Relaxed structures from a DFT study of these cases:
- C on Ga's site with added H near the interface of Al2O3 on cation-terminated In0.5Ga0.5As(001)
- C on Ga's site near the interface of Al2O3 on cation-terminated In0.5Ga0.5As(001)

They can include metastable forms and reference structures, such as a clean host or a free molecule. Learned potentials proposed many of the starting structures, and made any amorphous part.

A periodic cell (Al58As48CGa27H2In28O98, charge +2, net moment 1 μB), relaxed in r2SCAN:
262
Lattice="11.849 0 0 0 11.7451 0 0.4268 0.5867 31.418" pbc="T T T"
In 6.535 5.658 0.012
In 0.519 0.092 0.098
Ga 9.089 3.129 0.075
O 7.905 10.58 0.143
Ga 2.682 3.33 0.245
In 11.43 6.604 0.26
In 6.155 0.043 0.476
Ga 2.951 9.141 0.87
Ga 9 9.267 0.871
As 4.411 4.751 1.516
As 10.272 4.7 1.647
As 7.674 1.804 1.657
As 1.725 1.677 1.836
As 1.566 7.45 1.826
As 7.555 7.468 1.76
As 10.58 10.774 1.893
As 4.449 10.615 2.021
In 0.077 3.226 3.113
In 5.959 3.273 3.068
Ga 9.054 0.366 3.231
Ga 3.131 6.08 3.195
Ga 8.915 6.066 3.237
In 6.032 8.961 3.302
In 0.122 9.11 3.316
Ga 3.045 0.349 3.401
As 1.723 4.63 4.643
As 7.673 10.534 4.643
As 4.506 1.801 4.716
As 10.349 1.845 4.718
As 7.557 4.629 4.694
As 4.365 7.59 4.746
As 10.33 7.568 4.669
As 1.721 10.548 4.795
In 6.071 0.248 6.134
In 0.136 6.139 6.109
Ga 8.998 9.056 6.135
In 0.083 0.317 6.158
Ga 3.09 3.217 6.154
Ga 8.964 3.238 6.18
In 6.018 6.136 6.17
Ga 3.061 9.086 6.231
As 7.624 1.745 7.636
As 1.729 1.753 7.631
As 10.373 4.698 7.621
As 7.633 7.601 7.645
As 10.348 10.543 7.601
As 4.426 4.677 7.651
As 1.69 7.602 7.654
As 4.446 10.566 7.651
Ga 3.07 0.283 9.11
Ga 8.998 0.267 9.05
In 6.037 3.22 9.106
In 0.152 3.253 9.075
Ga 3.071 6.145 9.094
Ga 9.013 6.127 9.107
In 6.015 9.064 9.092
In 11.925 9.084 9.083
As 10.408 1.733 10.495
As 7.612 10.576 10.518
As 4.427 1.778 10.597
As 7.672 4.63 10.617
As 1.72 4.718 10.601
As 4.449 7.564 10.581
As 10.369 7.601 10.594
As 1.665 10.554 10.572
Ga 8.932 9.082 11.942
In 6.073 0.321 12.007
In 11.958 0.333 12.041
Ga 9.093 3.121 12.026
Ga 3.014 9.024 11.954
Ga 3.104 3.282 12.053
In 6.087 6.131 12.067
In 11.974 6.152 12.095
As 4.384 10.547 13.323
As 10.184 10.652 13.444
As 1.676 1.863 13.521
As 10.309 4.697 13.536
As 7.649 7.677 13.525
As 7.848 1.541 13.6
As 4.588 4.601 13.588
As 1.693 7.675 13.575
C 8.775 11.685 14.303
Ga 3.063 12.003 14.747
In 5.936 9.158 14.842
Ga 3.211 6.187 14.926
In 11.951 3.36 15.03
Ga 8.986 6.205 15.049
In 11.711 9.03 15.019
In 6.302 3.26 15.224
As 7.862 10.86 15.818
As 1.537 10.741 16.169
As 4.602 1.451 16.285
As 1.931 4.678 16.418
As 4.526 7.703 16.513
As 10.509 7.369 16.646
As 7.916 4.751 16.708
As 10.586 2.018 16.974
Ga 9.057 9.176 17.316
Ga 2.824 9.164 17.434
Ga 8.856 0.472 17.594
Ga 3.129 2.849 17.601
In 6.62 6.71 17.821
In 0.532 0.457 18.097
H 10.46 3.025 18.087
O 1.452 8.122 18.219
O 9.714 10.686 18.347
In 5.752 0.464 18.425
O 7.572 8.591 18.391
In 1.165 6.073 18.453
O 1.74 2.091 18.623
O 4.316 3.35 18.941
O 7.717 0.925 18.984
O 2.719 10.148 19.126
O 3.168 6.014 19.537
O 4.148 0.743 19.727
Al 4.505 4.881 19.739
O 5.921 5.953 19.705
Al 1.299 9.103 19.666
O 5.671 10.322 19.722
O 0.729 4.511 19.801
Al 7.19 9.356 19.965
O 11.85 11.657 20.044
Al 1.203 2.865 20.104
O 11.404 9.263 20.111
Al 10.232 10.672 20.071
Al 3.962 10.806 20.237
O 12.074 6.871 20.548
Al 4.361 2.305 20.639
Al 7.985 1.42 20.722
O 6.283 2.241 20.781
O 11.491 2.454 20.831
O 8.788 9.703 20.792
O 9.61 0.48 21.04
O 2.301 8.415 20.974
Al 2.965 6.819 21.071
O 2.614 2.91 21.158
O 6.951 8.121 21.219
O 4.738 4.074 21.341
Al 0.466 5.354 21.31
O 8.588 3.051 21.417
Al 6.06 6.624 21.36
Al 11.274 8.126 21.441
Al 11.488 0.8 21.638
Al 6.757 3.661 21.864
O 3.238 10.642 21.892
O 7.343 11.965 21.943
Al 10.294 3.239 21.951
O 4.441 6.839 21.999
O 2.101 5.607 22.061
O 4.336 1.246 22.237
O 10.871 4.913 22.226
O 6.905 5.407 22.325
O 9.878 7.509 22.322
Al 8.363 8.559 22.333
O 1.276 0.909 22.442
Al 3.077 4.066 22.491
Al 2.222 9.271 22.546
Al 5.989 1.056 22.691
O 0.41 8.952 22.658
Al 8.98 11.514 22.757
O 10.871 11.297 22.874
Al 2.906 12.134 22.887
O 11.014 2.269 23.255
O 6.579 2.668 23.319
Al 10.201 6.118 23.483
O 8.622 9.92 23.499
O 1.579 3.737 23.623
O 4.18 4.7 23.741
O 2.944 8.112 23.67
Al 1.045 2.051 23.831
O 7.663 7.673 23.761
Al 11.843 10.224 23.847
O 8.881 1.123 23.947
Al 3.814 6.528 23.853
Al 7.183 6.007 24.037
O 1.827 10.352 24.105
O 8.909 5.197 24.205
O 2.813 1.302 24.41
O 11.74 6.384 24.372
O 6.205 12.198 24.412
Al 7.381 1.762 24.599
O 5.361 6.838 24.648
Al 1.158 5.12 24.725
Al 10.312 1.69 24.951
Al 8.246 8.934 25.002
Al 2.446 8.99 25.132
O 12.087 1.402 25.243
O 6.795 4.753 25.23
O 2.617 5.95 25.225
O 11.027 9.573 25.242
Al 5.064 4.518 25.26
O 6.411 9.546 25.322
O 9.526 7.542 25.464
Al 8.542 4.157 25.692
Al 11.441 7.778 25.689
O 10.264 3.381 25.773
Al 5.449 8.166 25.845
Al 3.716 1.412 25.936
Al 6.123 11.199 25.894
O 7.882 2.518 26.038
O 4.679 2.943 26.001
O 1.269 8.319 26.214
O 3.778 8.724 26.226
O 9.756 0.503 26.299
O 1.04 4.302 26.304
O 8.618 9.684 26.624
O 4.598 11.751 26.559
Al 10.3 10.511 26.712
Al 0.758 1.031 26.859
O 4.536 5.326 26.855
Al 2.63 5.086 27.015
O 11.163 6.564 27.02
Al 9.397 6.658 27.007
O 6.586 7.458 27.039
Al 11.429 3.662 27.107
O 12.119 11.157 27.069
O 2.41 1.462 27.153
O 8.717 5.064 27.227
O 6.977 12.053 27.227
Al 8.474 1.3 27.406
Al 2.637 8.07 27.616
Al 4.868 3.641 27.769
O 11.558 2.056 27.872
O 1.931 6.437 27.968
Al 7.64 8.84 27.988
Al 5.61 6.331 28.102
O 3.115 3.793 28.204
O 10.827 9.451 28.203
Al 12.117 6.204 28.437
O 4.186 7.521 28.423
O 8.882 7.481 28.409
O 6.044 9.702 28.367
Al 5.436 12.075 28.386
O 4.928 2.068 28.497
O 8.722 2.697 28.524
O 6.255 4.628 28.472
Al 0.395 10.376 28.618
Al 8.002 4.256 28.716
O 11.762 4.493 28.691
O 1.991 9.494 28.692
Al 3.096 1.931 28.79
O 9.275 12.082 28.857
O 3.723 11.882 29.164
Al 10.661 1.345 29.27
Al 9.987 8.472 29.445
Al 5.223 8.561 29.411
O 8.434 9.513 29.471
O 6.244 7.131 29.709
O 11.439 7.189 29.66
O 11.818 11.728 29.734
Al 3.044 10.448 29.779
Al 8.112 11.165 29.806
O 1.722 2.123 29.928
O 6.535 11.987 29.85
Al 0.649 3.538 30.037
O 8.334 4.777 30.428
O 10.905 2.663 30.562
O 4.218 9.365 30.582
H 4.131 3.267 30.675
O 1.504 4.657 31.073
O 10.446 8.803 31.166
O 2.164 10.743 31.268

A periodic cell (Al58As48CGa27H2In28O98, charge +2, net moment 1 μB), relaxed in r2SCAN:
262
Lattice="11.849 0 0 0 11.7451 0 0.4268 0.5867 31.418" pbc="T T T"
In 0.457 0.132 0.03
In 6.527 5.623 0.003
Ga 9.098 3.136 0.09
O 7.882 10.607 0.113
Ga 2.644 3.309 0.229
In 11.438 6.6 0.253
In 6.133 0.059 0.442
Ga 2.907 9.178 0.845
Ga 8.972 9.279 0.824
As 4.385 4.727 1.521
As 7.655 1.798 1.664
As 10.267 4.71 1.662
As 7.545 7.46 1.744
As 1.684 1.657 1.829
As 1.556 7.462 1.825
As 10.551 10.773 1.881
As 4.434 10.62 2.012
In 0.048 3.205 3.125
In 5.927 3.252 3.081
Ga 9.02 0.344 3.235
Ga 3.107 6.068 3.195
Ga 8.891 6.062 3.249
In 6.008 8.944 3.287
In 0.08 9.1 3.312
Ga 3.008 0.33 3.401
As 1.703 4.604 4.648
As 4.471 1.773 4.732
As 10.319 1.81 4.726
As 7.538 4.599 4.704
As 10.312 7.546 4.69
As 4.35 7.567 4.745
As 7.649 10.502 4.652
As 1.697 10.511 4.803
In 0.102 6.09 6.14
In 6.037 0.21 6.159
In 11.892 0.273 6.18
Ga 3.047 3.181 6.191
Ga 8.928 3.19 6.211
In 5.983 6.1 6.19
Ga 8.971 9.029 6.173
Ga 3.033 9.043 6.256
As 10.348 4.628 7.645
As 10.335 10.493 7.648
As 1.679 1.702 7.657
As 7.608 1.675 7.674
As 4.406 4.628 7.675
As 1.672 7.542 7.675
As 7.609 7.549 7.659
As 4.425 10.512 7.671
Ga 3.025 0.222 9.138
Ga 8.972 0.195 9.137
In 6.007 3.155 9.148
Ga 3.04 6.08 9.145
Ga 8.991 6.073 9.134
In 5.997 9.014 9.138
In 11.914 9.019 9.143
In 11.92 3.154 9.152
As 10.355 1.635 10.622
As 4.388 1.693 10.598
As 1.665 4.638 10.62
As 7.655 4.577 10.63
As 4.428 7.508 10.613
As 10.349 7.518 10.623
As 1.662 10.485 10.621
As 7.608 10.467 10.599
Ga 3.037 8.981 12.041
In 5.987 11.948 12.035
Ga 9.009 3.078 12.123
Ga 3.009 3.15 12.064
In 6.083 6.084 12.095
Ga 8.925 8.944 12.058
In 11.937 6.074 12.155
In 11.913 11.927 12.162
As 4.476 4.571 13.489
As 4.443 10.414 13.457
As 7.608 1.573 13.595
As 1.674 1.702 13.571
As 10.368 4.542 13.614
As 7.632 7.542 13.636
As 1.663 7.618 13.599
As 10.229 10.394 13.571
Ga 3.21 6.17 14.887
Ga 3.074 11.868 14.861
In 5.959 3.065 15.052
Ga 9.047 6.044 15.072
In 6.215 9.295 15.051
In 11.928 3.098 15.172
In 11.808 8.97 15.164
As 8.883 11.767 15.226
C 7.671 10.56 16.18
As 2.014 4.562 16.271
As 4.591 1.284 16.429
As 4.525 7.694 16.363
As 1.518 10.741 16.368
As 7.547 4.618 16.546
As 10.331 7.421 16.717
As 10.892 1.996 17.345
Ga 8.693 9.271 17.385
Ga 2.823 9.021 17.488
Ga 3.22 2.862 17.648
Ga 8.652 2.713 17.659
In 6.346 6.585 17.839
In 6.562 11.749 17.825
In 0.649 5.961 17.925
H 11.226 3.294 18.076
O 1.487 7.87 18.187
O 7.35 8.332 18.357
O 1.701 2.237 18.568
O 7.834 1.486 18.781
In 1.678 11.87 18.844
O 4.435 3.335 18.951
O 2.991 10.061 19.042
O 8.758 10.336 19.023
O 3.451 6.037 19.493
O 5.861 10.507 19.599
O 3.727 0.745 19.695
O 0.715 4.775 19.693
Al 0.954 8.427 19.736
Al 4.651 4.848 19.789
O 6.131 5.874 19.795
O 11.321 9.338 19.777
Al 7.309 9.431 19.777
Al 1.179 3.093 20.023
Al 10.246 10.784 20.074
O 11.893 11.727 20.139
Al 4.132 10.846 20.168
Al 8.029 1.492 20.649
Al 4.325 2.25 20.576
O 11.854 7.155 20.616
O 6.28 2.173 20.83
O 11.518 2.593 20.763
O 2.305 8.352 20.882
O 9.653 0.587 20.994
Al 3.172 6.854 20.97
O 2.61 3.055 21.07
Al 0.488 5.616 21.226
O 7.183 8.306 21.173
O 8.597 3.15 21.334
O 4.818 4.042 21.371
Al 6.239 6.767 21.364
Al 10.89 8.503 21.417
O 9.492 9.725 21.412
Al 11.503 0.942 21.666
Al 6.717 3.713 21.838
O 3.298 10.61 21.822
O 7.417 11.936 21.849
Al 10.318 3.345 21.876
O 2.157 5.72 21.947
O 4.598 6.992 21.98
O 4.361 1.206 22.161
O 10.952 5 22.154
O 6.974 5.471 22.325
O 1.333 0.988 22.396
Al 3.088 4.151 22.437
Al 2.181 9.288 22.41
O 9.841 7.497 22.467
Al 8.425 8.649 22.518
O 0.343 9.174 22.471
Al 6.055 1.108 22.556
Al 9.027 11.501 22.747
Al 2.935 12.107 22.84
O 10.885 11.512 23.018
O 11.052 2.36 23.172
O 6.598 2.72 23.287
Al 10.289 6.102 23.451
O 1.628 3.817 23.597
O 2.865 8.134 23.6
O 4.183 4.811 23.68
O 8.546 10.021 23.695
Al 1.135 2.113 23.794
Al 3.811 6.613 23.813
O 7.574 7.728 23.821
Al 11.853 10.317 23.815
O 8.877 1.21 23.877
Al 7.316 6.009 24.013
O 1.836 10.4 24.036
O 8.986 5.212 24.2
O 6.223 0.487 24.331
O 2.857 1.349 24.35
O 11.77 6.421 24.39
Al 7.38 1.808 24.555
Al 1.192 5.164 24.726
Al 10.348 1.701 24.838
O 5.274 6.841 24.756
Al 2.422 9.032 25.069
Al 8.176 8.974 25.11
O 12.126 1.481 25.193
Al 5.065 4.724 25.235
O 6.831 4.822 25.222
O 2.645 5.987 25.246
O 11.044 9.6 25.203
O 6.367 9.578 25.396
O 9.48 7.598 25.525
O 10.269 3.382 25.731
Al 8.57 4.165 25.677
Al 11.422 7.821 25.681
Al 6.102 11.269 25.821
Al 3.732 1.517 25.881
O 4.656 3.083 25.949
Al 5.407 8.196 25.906
O 7.859 2.545 26.031
O 9.769 0.525 26.221
O 1.263 8.36 26.184
O 3.74 8.808 26.194
O 1.049 4.345 26.297
O 4.601 11.846 26.515
O 8.614 9.726 26.697
Al 10.302 10.54 26.679
Al 0.761 1.082 26.814
O 4.553 5.398 26.908
Al 2.641 5.14 27.015
O 11.161 6.603 27.017
Al 9.395 6.677 27.031
O 12.109 11.21 27.039
O 2.415 1.525 27.107
Al 11.427 3.694 27.064
O 6.599 7.502 27.078
O 8.764 5.054 27.229
O 6.967 12.079 27.184
Al 8.484 1.292 27.324
Al 2.617 8.137 27.575
Al 4.882 3.697 27.722
O 11.568 2.099 27.844
O 1.937 6.492 27.967
Al 7.654 8.856 28.034
Al 5.623 6.359 28.119
O 3.124 3.841 28.202
O 10.844 9.469 28.19
Al 5.436 12.135 28.335
O 4.931 2.121 28.448
Al 12.125 6.234 28.418
O 4.19 7.606 28.379
O 8.854 2.677 28.509
O 6.305 4.636 28.455
O 8.885 7.476 28.453
O 6.09 9.736 28.456
Al 12.224 10.446 28.596
Al 3.098 1.982 28.743
Al 8.048 4.23 28.696
O 11.758 4.523 28.667
O 1.973 9.56 28.671
O 9.247 12.054 28.776
O 3.731 11.929 29.134
Al 10.544 1.45 29.189
Al 10.016 8.488 29.444
Al 5.207 8.59 29.427
O 8.466 9.513 29.52
O 6.183 7.125 29.749
O 11.451 7.198 29.663
O 11.748 11.802 29.698
Al 3.036 10.501 29.75
Al 8.086 11.173 29.761
O 6.537 12.06 29.816
O 1.735 2.16 29.911
Al 0.638 3.558 29.998
O 8.336 4.743 30.426
O 10.894 2.694 30.554
O 4.183 9.401 30.58
H 4.132 3.267 30.691
O 1.475 4.662 31.076
O 10.467 8.807 31.178
O 2.142 10.799 31.241

A periodic cell (Al58As48CGa27H2In28O98, charge +1), relaxed in r2SCAN:
262
Lattice="11.849 0 0 0 11.7451 0 0.4268 0.5867 31.418" pbc="T T T"
In 6.561 5.627 0.021
In 0.476 0.117 0.057
Ga 9.123 3.139 0.104
O 7.91 10.612 0.131
Ga 2.68 3.317 0.23
In 11.472 6.608 0.276
In 6.165 0.077 0.454
Ga 9.009 9.289 0.842
Ga 2.93 9.185 0.865
As 4.412 4.75 1.503
As 7.678 1.825 1.658
As 10.286 4.722 1.657
As 7.567 7.48 1.732
As 1.71 1.673 1.816
As 1.58 7.477 1.833
As 10.577 10.796 1.882
As 4.453 10.648 1.998
In 0.086 3.232 3.099
In 5.956 3.286 3.063
Ga 9.055 0.388 3.212
Ga 3.147 6.096 3.173
Ga 8.917 6.092 3.228
In 6.033 8.978 3.259
In 0.115 9.132 3.303
Ga 3.043 0.367 3.382
As 1.729 4.647 4.608
As 7.672 10.559 4.595
As 4.5 1.818 4.702
As 10.348 1.863 4.7
As 7.557 4.648 4.677
As 4.372 7.611 4.714
As 10.331 7.59 4.657
As 1.722 10.565 4.777
In 6.08 0.263 6.097
In 11.929 0.334 6.136
Ga 3.079 3.24 6.126
In 0.14 6.142 6.074
In 6.014 6.157 6.142
Ga 8.993 9.102 6.092
Ga 8.967 3.259 6.16
Ga 3.064 9.098 6.202
As 1.716 1.779 7.598
As 7.632 1.753 7.606
As 4.413 4.7 7.614
As 10.372 4.721 7.594
As 1.691 7.603 7.612
As 7.619 7.664 7.576
As 4.463 10.579 7.601
As 10.343 10.567 7.577
Ga 3.088 0.306 9.036
Ga 9.002 0.29 9.046
In 6.032 3.236 9.045
Ga 9.012 6.219 9.013
In 11.922 9.083 9.032
In 11.968 3.245 9.062
Ga 3.063 6.157 9.071
In 6.011 9.086 9.075
As 10.382 1.748 10.515
As 4.441 1.776 10.524
As 7.629 4.773 10.459
As 1.717 10.537 10.455
As 7.621 10.569 10.505
As 1.694 4.726 10.56
As 4.434 7.588 10.555
As 10.351 7.64 10.561
Ga 8.987 3.295 11.856
Ga 3.013 9.05 11.938
In 11.979 11.961 11.932
In 6.055 0.303 11.967
Ga 3.104 3.272 11.969
In 6.07 6.167 12.044
Ga 8.922 9.093 11.976
In 11.964 6.193 12.05
As 7.662 1.882 13.341
As 4.389 10.538 13.325
As 1.741 1.728 13.358
As 10.309 10.571 13.422
As 4.508 4.644 13.501
As 10.28 4.726 13.461
As 7.649 7.653 13.547
As 1.661 7.691 13.556
As 9.562 0.908 14.688
In 11.966 3.217 14.718
Ga 3.116 12.013 14.787
Ga 3.142 6.173 14.881
In 5.981 9.201 14.863
In 11.735 9.04 15.046
In 6.154 3.262 15.088
Ga 8.921 6.097 15.058
C 8.723 0.393 16.225
As 1.545 10.728 16.214
As 4.615 1.451 16.298
As 1.872 4.5 16.278
As 4.48 7.637 16.433
As 7.492 10.701 16.46
As 7.834 4.565 16.63
As 10.397 7.403 16.648
Ga 2.779 9.042 17.495
Ga 3.156 2.807 17.626
Ga 8.802 9.033 17.612
Ga 9.055 1.513 17.704
In 6.434 6.42 17.768
In 0.58 5.954 17.94
H 10.271 2.377 18.069
O 1.479 7.864 18.205
In 5.999 11.992 18.337
O 7.369 8.133 18.452
O 1.689 2.069 18.608
In 1.269 11.744 18.601
O 4.375 3.305 18.944
O 7.812 1.21 19.021
O 2.773 10.18 19.059
O 8.756 10.121 19.216
O 3.412 6.004 19.504
O 4.278 0.674 19.638
O 0.706 4.688 19.683
Al 4.624 4.819 19.778
O 6.103 5.822 19.789
Al 0.989 8.406 19.774
Al 7.21 9.277 19.81
O 5.685 10.184 19.759
O 11.341 9.288 19.858
Al 1.165 2.997 20.032
O 11.755 11.711 20.124
Al 10.19 10.679 20.204
Al 4.034 10.75 20.217
Al 4.397 2.239 20.601
O 11.911 7.102 20.649
Al 8.033 1.439 20.791
O 11.503 2.534 20.8
O 6.299 2.174 20.904
O 2.356 8.34 20.906
Al 3.178 6.81 20.99
O 9.631 0.519 21.14
O 2.61 2.966 21.067
Al 0.509 5.537 21.221
O 7.225 8.207 21.246
O 4.792 4.012 21.373
Al 6.244 6.693 21.362
O 8.598 3.103 21.452
Al 10.928 8.426 21.489
O 9.572 9.668 21.576
Al 11.461 0.9 21.728
O 3.227 10.617 21.847
Al 10.322 3.307 21.917
Al 6.744 3.676 21.9
O 2.168 5.66 21.955
O 4.605 6.931 21.999
O 7.378 11.896 21.953
O 4.326 1.2 22.197
O 10.979 4.948 22.177
O 1.304 0.946 22.427
Al 3.1 4.088 22.434
O 6.973 5.425 22.362
O 9.86 7.417 22.51
O 0.368 9.116 22.536
Al 2.187 9.25 22.457
Al 6.014 1.074 22.631
Al 8.448 8.586 22.584
Al 9.017 11.448 22.842
Al 2.909 12.096 22.881
O 10.895 11.48 23.121
O 11.046 2.32 23.215
O 6.565 2.688 23.354
Al 10.309 6.029 23.486
O 1.631 3.771 23.604
O 2.891 8.092 23.625
O 4.187 4.752 23.696
Al 1.112 2.081 23.826
Al 3.829 6.558 23.82
O 8.53 9.972 23.77
O 8.859 1.172 23.943
O 7.596 7.677 23.89
Al 11.866 10.268 23.877
Al 7.319 5.965 24.05
O 1.85 10.352 24.089
O 8.992 5.16 24.231
O 6.187 0.46 24.393
O 2.839 1.313 24.392
O 11.78 6.366 24.429
Al 7.359 1.773 24.615
Al 1.21 5.116 24.743
O 5.287 6.788 24.769
Al 10.345 1.654 24.884
Al 2.434 8.973 25.103
O 12.125 1.457 25.237
Al 8.175 8.92 25.171
Al 5.069 4.673 25.253
O 6.837 4.776 25.256
O 2.66 5.944 25.26
O 11.049 9.547 25.252
O 6.362 9.533 25.432
O 9.492 7.555 25.579
Al 8.575 4.125 25.715
Al 11.425 7.769 25.721
O 10.271 3.343 25.767
Al 3.733 1.473 25.917
Al 5.416 8.14 25.926
Al 6.096 11.217 25.869
O 4.663 3.037 25.974
O 7.858 2.511 26.082
O 1.271 8.307 26.213
O 3.751 8.749 26.226
O 1.064 4.298 26.314
O 9.774 12.227 26.262
O 4.595 11.799 26.56
O 8.614 9.685 26.746
Al 10.304 10.498 26.72
Al 0.766 1.046 26.852
O 4.562 5.36 26.925
Al 2.652 5.1 27.035
O 2.42 1.49 27.141
Al 11.442 3.658 27.089
Al 9.407 6.635 27.08
O 11.172 6.553 27.056
O 6.61 7.457 27.099
O 12.121 11.17 27.065
O 6.971 12.042 27.211
O 8.767 5.017 27.263
Al 8.489 1.255 27.366
Al 2.625 8.094 27.609
Al 4.891 3.661 27.746
O 11.569 2.064 27.871
O 1.948 6.449 27.991
Al 5.632 6.322 28.146
Al 7.656 8.812 28.078
O 3.135 3.806 28.221
O 10.851 9.438 28.221
O 4.196 7.559 28.413
Al 5.442 12.102 28.367
O 4.943 2.087 28.472
O 6.308 4.601 28.482
Al 12.138 6.196 28.457
O 8.895 7.441 28.496
O 6.091 9.698 28.473
O 8.85 2.64 28.551
Al 12.233 10.415 28.628
Al 8.051 4.197 28.729
O 11.771 4.486 28.687
O 1.982 9.524 28.693
Al 3.11 1.952 28.774
O 9.262 12.019 28.804
Al 10.558 1.418 29.225
O 3.74 11.901 29.163
Al 10.027 8.462 29.478
Al 5.212 8.557 29.451
O 8.467 9.479 29.558
O 11.462 7.173 29.688
O 11.763 11.776 29.719
O 6.209 7.106 29.757
Al 3.043 10.472 29.77
Al 8.098 11.144 29.79
O 6.55 12.027 29.834
O 1.743 2.133 29.927
Al 0.656 3.534 30.024
O 8.355 4.74 30.437
O 10.912 2.675 30.576
O 4.192 9.376 30.596
H 4.153 3.262 30.681
O 1.507 4.659 31.064
O 10.507 8.819 31.191
O 2.149 10.779 31.252
